PBEsol gives the Fe-Pt-Sn compound Fe9PtSn2 [No. 65] (uniaxial [100] strain of +1.2%) a N(E) within ~0.4 eV of E_F of 0.893 states/eV per atom, a degree of spin polarisation around E_F of -35.11 %, a maximum local spin moment of 2.362 μ_B, a strain-induced change in total energy of 0.923 meV/atom and a σ (uniaxial, tension positive) of 1.660 GPa.
optB88-vdW gives simple cubic Sn a N(E) within ~0.4 eV of E_F of 0.605 states/eV per atom.
LDA gives Li2SrTa2Se7 (lithium strontium tantalum selenide) [No. 139] a N(E) within ~0.4 eV of E_F of 0.291 states/eV per atom.
PBE predicts that the Ti-Nb-Co compound TiNb3Co8 [No. 115] (biaxial ε_∥ = -0.5%, (001) plane) has a N(E) within ~0.4 eV of E_F of 1.535 states/eV per atom, a degree of spin polarisation around E_F of -10.79 %, a maximum local spin moment of 0.442 μ_B, a strain-induced change in total energy of 0.693 meV/atom and an average in-plane stress (tensile positive) of -1.827 GPa.
vdW-DF gives WTi3Se5TeS2 [No. 156] (shear strain of +3% between the [1-100] and [0001] directions) a N(E) within ~0.4 eV of E_F of 0.367 states/eV per atom.
r2SCAN gives W3NbO8 (tungsten niobium oxide) [No. 10] a N(E) within ~0.4 eV of E_F of 0.340 states/eV per atom.
LDA gives NaLaVO4 [I4mm] (spins ferromagnetic) (remark: doubtful) a N(E) within ~0.4 eV of E_F of 0.389 states/eV per atom and a degree of spin polarisation around E_F of 61.36 %.
r2SCAN predicts that the Co-Ni-Al compound CoNi2Al3 [No. 123] has a N(E) within ~0.4 eV of E_F of 0.404 states/eV per atom, a degree of spin polarisation around E_F of 10.38 % and a maximum local spin moment of 0.693 μ_B.
LDA predicts that ordered W0.25Mo0.75Te2 [No. 6] (biaxial ε_∥ = -2%, (001) plane) has a N(E) within ~0.4 eV of E_F of 0.329 states/eV per atom.
vdW-DF2 gives Mo5B2Si [No. 140] (at 5 gigapascals) a N(E) within ~0.4 eV of E_F of 0.630 states/eV per atom.
PBE gives W3MoSe12 [P4/mmm] (remark: doubtful) a N(E) within ~0.4 eV of E_F of 0.743 states/eV per atom.
PBEsol predicts that alpha-Ti3AlC2 (biaxial ε_∥ = -1.5%, (0001) plane) has a N(E) within ~0.4 eV of E_F of 0.333 states/eV per atom, a strain-induced change in total energy of 7.622 meV/atom and an average in-plane stress (tensile positive) of -6.616 GPa.
r2SCAN gives CdFeF4 (cadmium iron fluoride) [No. 123] (remark: doubtful) a N(E) within ~0.4 eV of E_F of 0.467 states/eV per atom.
LAK gives orthorhombic Mo2C a N(E) within ~0.4 eV of E_F of 0.523 states/eV per atom.
PBE+D3(BJ) gives TiMoSe4 (titanium molybdenum selenide) [No. 51] (at 1 gigapascals) a N(E) within ~0.4 eV of E_F of 0.601 states/eV per atom.
WC gives TiTaNbC3 (titanium tantalum niobium carbide) [No. 6] (shear strain of +3% between the [001] and [100] directions) a N(E) within ~0.4 eV of E_F of 0.328 states/eV per atom.
r2SCAN+rVV10 gives NbSi5C6 [No. 156] (cell parameters taken from GeSi5C6) a N(E) within ~0.4 eV of E_F of 0.174 states/eV per atom.
PW91 predicts that ordered W0.75Mo0.25Si2 [No. 12] has a N(E) within ~0.4 eV of E_F of 0.125 states/eV per atom.
PBE+D3(BJ) predicts that NbPBr [No. 187] has a N(E) within ~0.4 eV of E_F of 0.684 states/eV per atom.
PBE gives the Nb-Co-Al compound NbCoAl10 [No. 148] a N(E) within ~0.4 eV of E_F of 0.351 states/eV per atom.
PBE+D3(BJ) predicts that SnSiGe8C2 [Cm] (+1.6% biaxial strain in the (010) plane) has a N(E) within ~0.4 eV of E_F of 0.107 states/eV per atom.
PBEsol predicts that Co8GeSi7 [Cm] has a N(E) within ~0.4 eV of E_F of 0.564 states/eV per atom, a degree of spin polarisation around E_F of -6.17 % and a maximum local spin moment of 0.170 μ_B.
vdW-DF-cx predicts that ZrTiNb4Si12 (zirconium titanium niobium silicide) [No. 3] has a N(E) within ~0.4 eV of E_F of 0.275 states/eV per atom.
r2SCAN gives NbZr2TiSi8 (niobium zirconium titanium silicide) [No. 38] a N(E) within ~0.4 eV of E_F of 0.348 states/eV per atom.
rev-vdW-DF2 predicts that ordered VSe0.75Te1.25 [No. 156] has a N(E) within ~0.4 eV of E_F of 0.586 states/eV per atom, a degree of spin polarisation around E_F of -16.47 % and a maximum local spin moment of 0.873 μ_B.
LAK gives Ta5MoC6 [Cmmm] a N(E) within ~0.4 eV of E_F of 0.345 states/eV per atom.
r2SCAN predicts that Hg4Sn2S5Te [P3m1] (at 0.5 GPa) has a N(E) within ~0.4 eV of E_F of 0.234 states/eV per atom.
PBE predicts that Y3Pd4 [R-3] (at 2 GPa) has a N(E) within ~0.4 eV of E_F of 0.519 states/eV per atom.
LAK predicts that TaSiC2 [No. 156] (at 6 gigapascals) has a N(E) within ~0.4 eV of E_F of 0.265 states/eV per atom.
WC gives alpha-Nb2C [No. 62] (uniaxial [010] strain of +0.8%) a N(E) within ~0.4 eV of E_F of 0.465 states/eV per atom.
PBEsol predicts that Au4CuAgSn6 [P3m1] has a N(E) within ~0.4 eV of E_F of 0.339 states/eV per atom.
PBEsol predicts that the Mn-Pt-Ag-Pb compound MnPtAgPb [No. 129] has a N(E) within ~0.4 eV of E_F of 0.430 states/eV per atom, a degree of spin polarisation around E_F of -11.74 %, a maximum local spin moment of 3.878 μ_B and a total energy with respect to the F-43m-ordered phase of 13.51 meV/atom.